Calculations on KNa2VO4 in I-42m with DFT (r2SCAN) yield a volume of 14.9 Å^3/atom.